First-principles data

At the r2SCAN level, ZnInON (Pca21) (at 300 K) shows a frequency below which heat is carried in 100 nm grains (50%) of 95 cm-1 and a frequency below which heat is carried in 100 nm grains (90%) of 183 cm-1.
According to r2SCAN+rVV10, HgCdS2 (R3m) (at 300 K) has a cubic forces at classical thermal displacements percent of harmonic of 26, a four phonon percent of heat carrying phonons scattering of 38 and a tunnelling percent of conductivity of 9.
At the r2SCAN + spin-orbit coupling level, free holes in ZnZrNb₂O₈ (P2) shows a Seebeck coefficient at 600 K (doping 1e+18 per cm³) of 794 μV/K, a Seebeck coefficient at 600 K (doping 1e+19 per cm³) of 596 μV/K, a Seebeck coefficient at 600 K (doping 1e+20 per cm³) of 398 μV/K and a Seebeck coefficient at 600 K (doping 1e+21 per cm³) of 204 μV/K.
At the r2SCAN + spin-orbit coupling level, conduction-band electrons in CaAgGaF₆ (P3̄1c) shows a Seebeck coefficient at 300 K (doping 1e+18 per cm³) of -417 μV/K, a Seebeck coefficient at 300 K (doping 1e+19 per cm³) of -224 μV/K and a Seebeck coefficient at 300 K (doping 1e+20 per cm³) of -71 μV/K.
According to r2SCAN + spin-orbit coupling, conduction-band electrons in beta-PbTeO₃ has a highest power factor over relaxation time (300 K) of 10 ×10¹⁰ W/(m K² s), a highest power factor over relaxation time (600 K) of 25 ×10¹⁰ W/(m K² s) and a highest power factor over relaxation time (900 K) of 37 ×10¹⁰ W/(m K² s).
According to r2SCAN + spin-orbit coupling, conduction-band electrons in SrCa₂(PO₄)₂ (R3̄m) has a Seebeck coefficient at 600 K (doping 1e+18 per cm³) of -704 μV/K, a Seebeck coefficient at 600 K (doping 1e+19 per cm³) of -505 μV/K, a Seebeck coefficient at 600 K (doping 1e+20 per cm³) of -308 μV/K and a Seebeck coefficient at 600 K (doping 1e+21 per cm³) of -126 μV/K.
According to r2SCAN, Li₄WO₅ (P1̄) (remark: without LO-TO splitting) has a top optical phonon of 839 cm-1.
At the HSE06 level, the Cu 2p3/2 photoelectron line of MgCuP (P4/nmm) shows a binding energy from the valence band top of 931.37 eV.